Within ωB97X-D3(BJ), the transition state of the gas-phase ligand exchange VCl4 + SiH2I2 → VCl3I + SiH2ClI (doublet path) is found to have a magnitude of the imaginary frequency of 119 cm-1, a total Hirshfeld charge on the first reactant's atoms of -0.12 e and a net spin population on the first reactant's atoms of 1.02.
the TaH3Br2 + SiH4 → TaH4Br + SiH3Br TS (ligand exchange, gas phase) (singlet reaction channel) was studied in ωB97X-D3(BJ), where its magnitude of the imaginary frequency equals 241 cm-1, its Ta-Si distance (additional bond between the two reactants) equals 2.66 Å, its Ta-Si Mayer bond order (additional bond between the two reactants) equals 0.42, its Ta-H distance (additional bond between the two reactants) equals 2.08 Å, its Ta-H Mayer bond order (additional bond between the two reactants) equals 0.21 and its total Hirshfeld charge on the first reactant's atoms equals -0.14 e.
the HfI4 + BCl3 → HfClI3 + BCl2I TS (ligand exchange, gas phase) (singlet pathway, elementary step 2 of 2) was studied in ωB97X-D3(BJ), where its magnitude of the imaginary frequency equals 152 cm-1 and its total Hirshfeld charge on the first reactant's atoms equals 0.12 e.
Within ωB97X-D3(BJ), the AlH(CH3)2 + SiF4 → AlH(CH3)F + SiF3CH3 TS (ligand exchange, gas phase) (singlet reaction channel) is found to have a magnitude of the imaginary frequency of 172 cm-1 and a total Hirshfeld charge on the first reactant's atoms of 0.03 e.
the transition state of the gas-phase silylation Cu(hfac)(cod) + SiH4 → Cu(SiH3)(cod) + Hhfac (singlet path; Hhfac: hexafluoroacetylacetone (enol), cod: 1,5-cyclooctadiene, hfac: hexafluoroacetylacetonate) was studied in ωB97X-D3(BJ), where its magnitude of the imaginary frequency equals 1157 cm-1, its Cu-H distance (additional bond between the two reactants) equals 1.80 Å, its Cu-H Mayer bond order (additional bond between the two reactants) equals 0.17 and its total Hirshfeld charge on the first reactant's atoms equals 0.20 e.
the transition state of the gas-phase protolysis Mo(N(CH3)2)4 + (CH3)3CNH2 → Mo((CH3)3CNH)(N(CH3)2)3 + HN(CH3)2 (singlet reaction channel) was studied in ωB97X-D3(BJ), where its magnitude of the imaginary frequency equals 680 cm-1 and its total Hirshfeld charge on the first reactant's atoms equals 0.17 e.
Within ωB97X-D3(BJ), the transition state of the gas-phase ligand exchange TaI5 + Al(N(CH3)2)3 → Ta(N(CH3)2)I4 + Al(N(CH3)2)2I (singlet path, step 2 of 2) is found to have a magnitude of the imaginary frequency of 54 cm-1 and a total Hirshfeld charge on the first reactant's atoms of -0.12 e.
the transition state of the gas-phase abstraction Rh(MeCp)(chd) + Cl → Rh(cyclo[CH2CHCHCHCHCH])(MeCp) + HCl (doublet path; chd: 1,3-cyclohexadiene) was studied in ωB97X-D3(BJ), where its magnitude of the imaginary frequency equals 803 cm-1, its total Hirshfeld charge on the first reactant's atoms equals 0.40 e and its net spin population on the first reactant's atoms equals 0.86.
Within ωB97X-D3(BJ), the transition state of the gas-phase ligand exchange SiH2(CH2CH3)(N(CH3)2) + Zn(C2H5)2 → SiH(CH2CH3)2(N(CH3)2) + ZnH(C2H5) (singlet reaction channel) is found to have a magnitude of the imaginary frequency of 249 cm-1, a Si-Zn distance (additional bond between the two reactants) of 2.45 Å, a Si-Zn Mayer bond order (additional bond between the two reactants) of 0.23, a N-Zn distance (additional bond between the two reactants) of 2.12 Å, a N-Zn Mayer bond order (additional bond between the two reactants) of 0.35 and a total Hirshfeld charge on the first reactant's atoms of -0.05 e.
the transition state of the gas-phase oxidative addition WCp2 + H2S → WHCp2(SH) (along the triplet reaction coordinate) was studied in ωB97X-D3(BJ), where its magnitude of the imaginary frequency equals 624 cm-1, its total Hirshfeld charge on the first reactant's atoms equals 0.24 e and its net spin population on the first reactant's atoms equals 1.45.
Within ωB97X-D3(BJ), the SiH(OCH3)3 + SiH4 → SiH2(OCH3)2 + SiH3OCH3 TS (ligand exchange, gas phase) (singlet reaction channel) is found to have a magnitude of the imaginary frequency of 164 cm-1, a Si-Si distance (additional bond between the two reactants) of 2.84 Å, a Si-Si Mayer bond order (additional bond between the two reactants) of 0.14 and a total Hirshfeld charge on the first reactant's atoms of 0.10 e.
Within ωB97X-D3(BJ), the transition state of the gas-phase reaction MoCp2 + Si(OOH)(OSiH3)3 → MoH(OOSi(OSiH3)3)Cp2 (singlet path; second reactant: a molecular model of a hydroperoxide; surface modeled: silica) is found to have a magnitude of the imaginary frequency of 1197 cm-1 and a total Hirshfeld charge on the first reactant's atoms of 0.18 e.
the TS of the protolysis SiH2Cl2(g) + PH3(g) → PH2SiH2Cl(g) + HCl(g) (singlet reaction channel) was studied in ωB97X-D3(BJ), where its magnitude of the imaginary frequency equals 982 cm-1, its Cl-P distance (additional bond between the two reactants) equals 2.88 Å, its Cl-P Mayer bond order (additional bond between the two reactants) equals 0.18 and its total Hirshfeld charge on the first reactant's atoms equals -0.31 e.
the transition state of the gas-phase protolysis Rh(EtCp)(cod) + HCOOH → Rh(HCOO)(cod) + EtCpH (singlet path; EtCpH: 1-ethylcyclopentadiene, cod: 1,5-cyclooctadiene) was studied in ωB97X-D3(BJ), where its magnitude of the imaginary frequency equals 1487 cm-1 and its total Hirshfeld charge on the first reactant's atoms equals 0.10 e.
the transition state of the gas-phase abstraction Ir(EtCp)(CO)2 + NH2 → Ir(cyclo[C(CH2CH2)CHCHCHCH])(CO)2 + NH3 (doublet PES) was studied in ωB97X-D3(BJ), where its magnitude of the imaginary frequency equals 1851 cm-1, its total Hirshfeld charge on the first reactant's atoms equals 0.06 e and its net spin population on the first reactant's atoms equals 0.48.
Within ωB97X-D3(BJ), the transition structure for gas-phase ligand exchange, RhCl3 + SiH3N(CH3)2 → Rh(N(CH3)2)Cl2 + SiH3Cl (along the triplet reaction coordinate) is found to have a magnitude of the imaginary frequency of 92 cm-1, a total Hirshfeld charge on the first reactant's atoms of -0.12 e and a net spin population on the first reactant's atoms of 2.00.